Simulation summary

Au1 Cu5 Sn6 (C2/m); r2SCAN; density of states within about 0.4 eV of the Fermi level: 0.333 states/eV per atom
Nb2 Pt1 S10 Sn2 (P3̄m1); r²SCAN+D3(BJ); density of states within about 0.4 eV of the Fermi level: 0.258 states/eV per atom
Li5 Mn1 Pt6 (Immm), ferromagnetic (110) sheets with alternating magnetization; PBEsol; density of states within about 0.4 eV of the Fermi level: 0.474 states/eV per atom; largest spin moment on one atom: 3.411 μB; energy relative to the ferromagnetic start: -6.81 meV per Mn atom
Ga3 In3 P1 Sb5 (Pmm2); HSE06; density of states within about 0.4 eV of the Fermi level: 0.331 states/eV per atom
Ba3 O8 Sr1 V2 (Amm2); PBEsol; density of states within about 0.4 eV of the Fermi level: 0.336 states/eV per atom; spin polarisation near the Fermi level: 69.62 %; largest spin moment on one atom: 0.734 μB
Ir7 Pb6 Y4 (Im3̄m), under uniaxial strain of -0.5% in the [001] direction; PBEsol; density of states within about 0.4 eV of the Fermi level: 0.408 states/eV per atom; energy relative to the unstrained cell: 0.305 meV/atom; uniaxial stress, positive in tension: -0.986 GPa
InGa6N4As3 (R3m), +1% biaxial strain in the (0001) plane; r2SCAN; density of states within about 0.4 eV of the Fermi level: 0.087 states/eV per atom; energy relative to the unstrained cell: 2.147 meV/atom; mean in-plane stress, positive in tension: 2.089 GPa
Rh21NiPt2 (Immm); PBEsol; density of states within about 0.4 eV of the Fermi level: 1.446 states/eV per atom; spin polarisation near the Fermi level: -0.03 %; largest spin moment on one atom: 0.401 μB